PaS₂O₈F [P3̄m1, no. 164] by r²SCAN => electric field gradient (EFG) Vzz at fluorine nuclei 11.1 ×10²¹ V/m², quadrupole asymmetry parameter for fluorine 0.00